First-principles data

formula, space group, system, method, remark, result
hexagonal NiSe, P63/mmc, at 3 GPa, WC, without LO-TO splitting, ω_max(Γ) 219 cm⁻¹
MoWSe2Te2, No. 187, -, PBE+D3(BJ), -, C13 15.04 GPa; C33 70.90 GPa; C44 27.44 GPa
CsK2, P63/mmc, -3% biaxial strain in the (0001) plane, LDA, -, out-of-plane strain ε⊥ for the (0001) orientation 2.109 %
RbGeBrI2, No. 8, +1.2% uniaxial strain along [001], PBE+D3(BJ), -, direction-averaged hole mass mh (harmonic mean) 0.134 m_e